Task: estimate the r2SCAN+SOC result for orthorhombic Cu2HgSnSe2Te2 (space group Fmm2, No. 42) ([010] axis strained uniaxially by +0.5%).
Answer: calculated band gap 0.0 eV

Task: estimate the r2SCAN meta-GGA result for trigonal LiLaAg2P2 (space group P-3m1, No. 164).
Answer: calculated band gap 0.4 eV